| crystal | space group | system | theory | remark | result |
|---|---|---|---|---|---|
| monoclinic HfO2 | P21/c | Sc on Hf's site | r2SCAN with HSE06 band edges | - | emission width at 300 K (electron capture at charge 0) 0.63 eV |
| HfZrO4 | Pc | Ti on Hf's site next to interstitial H, an ordered alloy | DFT-HSE06 | - | binding energy (positive if they attract) (Ti_Hf(+1) + H_i(+1) → Ti_Hf–H_i(+2)) 0.14 eV; binding energy (positive if they attract) (Ti_Hf(0) + H_i(+1) → Ti_Hf–H_i(+1)) 0.15 eV; binding energy (positive if they attract) (Ti_Hf(-1) + H_i(+1) → Ti_Hf–H_i(0)) 0.50 eV; binding energy (positive if they attract) (Ti_Hf(-1) + H_i(-1) → Ti_Hf–H_i(-2)) 0.01 eV; binding energy (positive if they attract) (Ti_Hf(-2) + H_i(-1) → Ti_Hf–H_i(-3)) -0.02 eV |
| Ga$_{4}$SbAs$_{3}$ (110) surface | No. 215 | Ga$_{2}$SbAs termination above Ga$_{2}$As$_{2}$ and, on the other side, Ga$_{2}$As$_{2}$ termination above Ga$_{2}$SbAs | r2SCAN+rVV10 | - | mean surface energy 0.77 J/m²; mean tensile surface stress averaged over directions 0.6 N/m |
| beta-Ga2O3 | C2/m | Bi on Ga's site, site 4i at 0.34 0 0.19 | DD-RSH-CAM | further charges may be stable | zero phonon line (hole capture at charge +1) 2.94 eV; relaxation energy (hole capture at charge +1) 1.26 eV; mean phonon energy (hole capture at charge +1) 70 meV; lower bound on the Huang Rhys factor (hole capture at charge +1) 18.1; classical barrier to nonradiative capture (hole capture at charge +1) 0.56 eV; emission peak if radiative (hole capture at charge +1) 1.68 eV |
| wurtzite CdTe | P63mc | (10-10) surface, ending in CdTe over CdTe | r2SCAN+rVV10 | - | surface energy 0.3 J/m² |
| Mg$_{0.75}$Ni$_{0.25}$S | No. 225 | random solid solution | DFT-HSE06 | - | theoretical band gap 2.7 eV |
| tetragonal BaO2 | I4/mmm | interstitial H | DFT-HSE06 | - | transition level above valence band (+1/-1) 1.08 eV; transition level below conduction band (+1/-1) 2.74 eV |
| SrCa$_{5}$O$_{6}$ | No. 12 | Fe substituting for Ca, 4h site at (0, 0.17, 0.5), under the most favorable growth conditions for the defect | r2SCAN with HSE06 band edges | - | formation energy with Fermi level at valence band top (charge +3) -2.44 eV; formation energy with Fermi level at valence band top (charge +2) -2.29 eV; formation energy with Fermi level at valence band top (charge +1) -1.35 eV; formation energy with Fermi level at valence band top (charge 0) 1.32 eV; formation energy with Fermi level at valence band top (charge -1) 5.70 eV |
| CsNiCl3-type CsCdBr$_{3}$ | - | Ba substituting for Cs | r2SCAN+rVV10 with HSE06 band edges | - | emission width at 300 K (hole capture at charge 0) 0.65 eV |
| Cd$_{4}$Te$_{3}$Se (210) surface | No. 215 | a half layer of TeSe termination above Cd, from the bulk band edges | r2SCAN+rVV10 | - | electron affinity 5.0 eV |
| Na2Ta4O11 | R-3c | O vacancy, site 36f at 0.03 0.28 0.53, in the growth that favours it most | r2SCAN with HSE06 band edges | further charges may be stable | formation energy with Fermi level in mid gap -0.91 eV |
| Ba$_{4}$Ga$_{2}$O$_{7}$ | No. 14 | - | DFT-r2SCAN | - | nearest neighbours (Ga–O) 1.82 Å; nearest neighbours (Ba–O) 2.59 Å |
| Ba$_{3}$GeO$_{5}$ (100) surface | No. 130 | Ba termination above O, from the bulk band edges | DFT-HSE06 | - | electron affinity -1.9 eV |
| TlFe$_{2}$S$_{3}$ (100) surface | No. 11 | S termination above Tl | DFT-r2SCAN | - | surface energy 0.1 J/m² |
| K4GeSe4 | P-43n | K vacancy, site 8e at 0.15 0.15 0.15 | r2SCAN+rVV10 with HSE06 band edges | further charges may be stable | unpaired electrons (charge 0) 1; unpaired electrons (charge -1) 0.00 |
| Ca$_{5}$Ge$_{3}$O$_{11}$ | No. 2 | Cl substituting for O, 2i site at (0.29, 0.99, 0.1), under the growth conditions most favorable for the defect | r2SCAN with HSE06 band edges | further charges may be stable | formation energy with Fermi level at valence band top (charge +1) -1.76 eV |